First-principles data

W₂Co₃Pt₄ [C2/m] by PBEsol => density of states within about 0.4 eV of the Fermi level 0.874 states/eV per atom, spin polarisation near the Fermi level -39.17 %, shear modulus (Hill average) 136.4 GPa, Young's modulus (Hill average) 353.7 GPa, largest spin moment on one atom 1.185 μB, Poisson's ratio (Hill average) 0.296
SrSiV₂O₈ [P3̄], neutral O vacancy (3-fold site), 36-site supercell by r2SCAN0 (remark: doubtful: the result may have an error that comes from the set-up or the analysis) => largest spin moment on one atom 0.765 μB
Rb₂MgMnF₆ [Fm3̄m], substitutional Au impurity at the Mg site, substitution level 1/4 by LDA+U => net spin moment of the cell 19 μB, largest spin moment on one atom 4.547 μB
ordered Sn₀.₂Ge₀.₈S₀.₂Te₀.₁Se₀.₇ [Pm] by PBEsol => volume 22.7 Å³/atom
Ga₃PAs₂ [C2/m] by GFN1-xTB (tight binding) => volume 19.2 Å³/atom
SiSn [P-3m1], (10-10) surface, 14.7 Å film, hydrogen-capped by mTASK => electron affinity 3.19 eV
Ru₇Rh₅ [P3m1], substitutional Fe impurity at the Rh site (site 4 of 5), 20% Fe doping by LAK => density of states within about 0.4 eV of the Fermi level 0.986 states/eV per atom, spin polarisation near the Fermi level -7.17 %, net spin moment of the cell 2.578 μB, largest spin moment on one atom 3.162 μB
UNCl [P4/nmm], substitutional La impurity at the U site, substitution level 1/8 by MVS (remark: doubtful) => density of states within about 0.4 eV of the Fermi level 0.283 states/eV per atom, spin polarisation near the Fermi level 100 %